We ran r2SCAN on Ta2Zr [P63/mmc, #194] and found that its interband imaginary permittivity ε″ at 0.5 eV is 114, its interband imaginary permittivity ε″ at 0.75 eV is 57, its interband imaginary permittivity ε″ at 1 eV is 41, its interband imaginary permittivity ε″ at 1.25 eV is 39, its interband imaginary permittivity ε″ at 1.5 eV is 27 and its interband imaginary permittivity ε″ at 2 eV is 29.
When Mn2Ba2CsH11 [I4/mmm, #139] is calculated with r2SCAN, the interband imaginary permittivity ε″ at 0.5 eV is 12, the interband imaginary permittivity ε″ at 0.75 eV is 4.0, the interband imaginary permittivity ε″ at 1 eV is 5.8, the interband imaginary permittivity ε″ at 1.25 eV is 3.7, the interband imaginary permittivity ε″ at 1.5 eV is 1.9 and the interband imaginary permittivity ε″ at 2 eV is 1.6.
When AlNi7P2 [I4/mmm, #139] is calculated with r2SCAN, the interband imaginary permittivity ε″ at 3 eV is 9.4 and the interband imaginary permittivity ε″ at 5 eV is 5.8.
When ZnRu3Zr4 [Pmmm, #47] is calculated with r2SCAN, the interband imaginary permittivity ε″ at 0.5 eV is 24, the interband imaginary permittivity ε″ at 0.75 eV is 30, the interband imaginary permittivity ε″ at 1 eV is 32, the interband imaginary permittivity ε″ at 1.25 eV is 37, the interband imaginary permittivity ε″ at 1.5 eV is 37 and the interband imaginary permittivity ε″ at 2 eV is 25.
When MgCa6Ba [R-3m, #166] is calculated with r2SCAN, the interband imaginary permittivity ε″ at 3 eV is 2.1 and the interband imaginary permittivity ε″ at 5 eV is 2.8.
We ran r2SCAN on SnAl5Ca2Sr3 [P-6m2, #187] and found that its interband imaginary permittivity ε″ at 0.5 eV is 22, its interband imaginary permittivity ε″ at 0.75 eV is 21, its interband imaginary permittivity ε″ at 1 eV is 26, its interband imaginary permittivity ε″ at 1.25 eV is 27, its interband imaginary permittivity ε″ at 1.5 eV is 25 and its interband imaginary permittivity ε″ at 2 eV is 24.
When ordered CuGa1.5Al0.5 [P-4m2, #115] is calculated with r2SCAN, the interband imaginary permittivity ε″ at 3 eV is 17 and the interband imaginary permittivity ε″ at 5 eV is 5.6.
When PtYGe2 [Cmcm, #63] is calculated with r2SCAN, the interband imaginary permittivity ε″ at 3 eV is 13 and the interband imaginary permittivity ε″ at 5 eV is 8.4.
We ran r2SCAN on Sc4Ge2C [I4/mmm, #139] and found that its interband imaginary permittivity ε″ at 3 eV is 11 and its interband imaginary permittivity ε″ at 5 eV is 8.4.
We ran r2SCAN on Ti8CO3 [C2/m] and found that its interband imaginary permittivity ε″ at 3 eV is 14 and its interband imaginary permittivity ε″ at 5 eV is 7.2.
We ran r2SCAN on Al4AgPt3La2 [P-4m2, #115] and found that its interband imaginary permittivity ε″ at 3 eV is 5.9 and its interband imaginary permittivity ε″ at 5 eV is 7.8.
We ran r2SCAN on BaMgAu4Ga2 [R-3m] and found that its interband imaginary permittivity ε″ at 0.5 eV is 60, its interband imaginary permittivity ε″ at 0.75 eV is 41, its interband imaginary permittivity ε″ at 1 eV is 40, its interband imaginary permittivity ε″ at 1.25 eV is 32, its interband imaginary permittivity ε″ at 1.5 eV is 21 and its interband imaginary permittivity ε″ at 2 eV is 15.
We ran r2SCAN on Ba3Pd8Bi [R3m] and found that its interband imaginary permittivity ε″ at 3 eV is 14 and its interband imaginary permittivity ε″ at 5 eV is 6.9.
When Ag4Mg6Ca [P-6m2, #187] is calculated with r2SCAN, the interband imaginary permittivity ε″ at 3 eV is 5.0 and the interband imaginary permittivity ε″ at 5 eV is 2.2.
We ran r2SCAN on Rh2Y2Ca [P4/mbm, #127] and found that its interband imaginary permittivity ε″ at 0.5 eV is 57, its interband imaginary permittivity ε″ at 0.75 eV is 49, its interband imaginary permittivity ε″ at 1 eV is 39, its interband imaginary permittivity ε″ at 1.25 eV is 29, its interband imaginary permittivity ε″ at 1.5 eV is 21 and its interband imaginary permittivity ε″ at 2 eV is 17.
When Os2Zr4N [Fd-3m, #227] is calculated with r2SCAN, the interband imaginary permittivity ε″ at 0.5 eV is 61, the interband imaginary permittivity ε″ at 0.75 eV is 43, the interband imaginary permittivity ε″ at 1 eV is 46, the interband imaginary permittivity ε″ at 1.25 eV is 33, the interband imaginary permittivity ε″ at 1.5 eV is 37 and the interband imaginary permittivity ε″ at 2 eV is 26.